Simulation summary

| crystal | space group | system | functional | result |
|---|---|---|---|---|
| In2AlGaO6 | R3, no. 146 | under biaxial strain of -1.2% in the (0001) plane | PET-OMAD-S+D3(BJ) (machine-learned potential) | energy relative to the unstrained cell 3.714 meV/atom; mean in-plane stress, positive in tension -4.709 GPa |
| 4H-silicon | - | under biaxial strain of +1% in the (11-20) plane | CHGNet 0.3.0 (machine-learned potential) | energy relative to the unstrained cell 1.387 meV/atom; mean in-plane stress, positive in tension 1.051 GPa |
| titanium orthosilicate | Cmmm, no. 65 | under biaxial strain of +1.6% in the (001) plane | rigid-ion Morse (force field) | energy relative to the unstrained cell 6.204 meV/atom; mean in-plane stress, positive in tension 6.354 GPa |
| Ru3CoNi4 | P2/m | +3.38% shear strain between [001] and [010] | SevenNet-l3i5 (machine-learned potential) | energy relative to the unstrained cell 2.482 meV/atom; shear stress 1.961 GPa |
| wurtzite GaSb | P63mc | +1.2% biaxial strain in the (0001) plane | PBEsol | energy relative to the unstrained cell 2.657 meV/atom; mean in-plane stress, positive in tension 1.310 GPa |
| Zr2TiN3 | P-3m1 | -1.5% biaxial strain in the (0001) plane | MACE-MPA-0 (machine-learned potential) | energy relative to the unstrained cell 6.880 meV/atom; mean in-plane stress, positive in tension -6.537 GPa |
| WS2 | - | sheet, +2% biaxial strain in its plane | PBEsol | energy relative to the unstrained cell 13.26 meV/atom; mean in-plane stress, positive in tension 3.571 N/m |
| B2 rubidium chloride | - | +1.2% uniaxial strain parallel to [110] | SevenNet-l3i5 (machine-learned potential) | energy relative to the unstrained cell 0.237 meV/atom; uniaxial stress, positive in tension 0.195 GPa |
| HgMgS2 | P3m1 | -1% uniaxial strain along [0001] | BLYP | energy relative to the unstrained cell 0.538 meV/atom; uniaxial stress, positive in tension -0.635 GPa |
| 18R-zinc(II) sulfide | R3m, no. 160 | under uniaxial strain of +1% in the [0001] direction, other dimensions fixed | PET-MAD-S 1.6 (machine-learned potential) | energy relative to the unstrained cell 0.864 meV/atom; uniaxial stress, positive in tension 1.395 GPa |
| Ba3HfTi2O9 | Cmmm | +1% uniaxial strain along [100] | MACE-MPA-0 (machine-learned potential) | energy relative to the unstrained cell 1.070 meV/atom; uniaxial stress, positive in tension 2.485 GPa |
| Ir2PtNiSi4 | Pm, no. 6 | +4.5% uniaxial strain parallel to [001] | SevenNet-0 (machine-learned potential) | energy relative to the unstrained cell 7.802 meV/atom; uniaxial stress, positive in tension 4.439 GPa |